Computed values

Within r2SCAN ΔSCF on HSE06 geometries, a Si atom (bonded to 4 O at 1.59 to 1.62 Å; 3.4 Å from the defect's centre; 2.4 Å into the amorphous SiO2 from the interface) at interstitial H (charge -1; 0.1 Å into the Si from the interface) in a stack of SiO$_{2}$/Si(110) (remark: atoms' shifts narrowly missed their lab check; one small model of the interface; the frozen core made Si's shifts 12% too large in test molecules) is found to have a Si 2p CLS vs. the same atom with the defect absent of -0.83 eV.